First-principles data

| compound | symmetry | theory | net magnetic moment [μB/atom] |
|---|---|---|---|
| cubic Li6NiCl8 | Fm-3m | r²SCAN+rVV10 | 0.00 |
| cubic NiRhCuSn | F-43m | r2SCAN | 0.04 |
| trigonal Mg2ZnN2 | P3m1 | r²SCANh | 0.00 |
| trigonal SrGaSnH | P3m1 | HSE06 | 0.00 |
| orthorhombic Cs3Co2O5 | Ama2 | r²SCAN+rVV10 | 0.10 |
| tetragonal Pb5Br4F6 | I4/mmm | r2SCAN | 0.00 |
| trigonal Rb2Hg3F9 | P-3m1 | r2SCAN | 0.00 |
| rhombohedral BaHgO2 | R-3m | r²SCANh | 0.00 |